First-principles data

| Compound | System | Method | Remark | E_onset (O K-edge, σ = 0.25 Mb) [eV] | O K-edge XAS centroid (528–548 eV) [eV] | Photon energy of the 1st of 3 absorption maxima at the oxygen K edge [eV] | hν at the 2nd of 3 O K-edge absorption maxima [eV] | Energy of the 3rd of 3 absorption maxima at the oxygen K edge [eV] |
|---|---|---|---|---|---|---|---|---|
| amorphous In-Ga-Zn oxide (In:Ga:Zn = 4:2:3) | O atom (neighbours In at 2.01 Å (which has 4 O), In at 2.17 Å (6 O), In at 2.30 Å (6 O), Zn at 2.32 Å (5 O); 2.28 Å from the defect) at an O vacancy (charge +2; the missing O was bonded to 2 In and 1 Zn; nearest metals Zn at 2.0 Å, In at 2.4 Å, In at 2.6 Å, In at 3.1 Å and Zn at 3.1 Å), 1 eV broadening, energy scale calibrated to ZnO's measured peak | r2SCAN with half a core hole | such values missed their lab check; a learned potential made the glass | 530.64 | 538.16 | 534.0 | 536.8 | 540.7 |